Computed values

According to PBEsol, the (100) surface of CaAg (Cmcm) (4.1 Å film) (remark: doubtful) has a density of states within about 0.2 eV of the Fermi level of 0.372 states/eV per atom. According to AM05, the Ni2InSb (100) surface (Pmn21, orthorhombic) (5.7 Å film) has a density of states within about 0.2 eV of the Fermi level of 0.635 states/eV per atom.